DFT results

According to MACE-MPA-0 (machine-learned potential), Co3RhFe2Ga2 (Fmmm) has a volume of 12.5 Å³ per atom.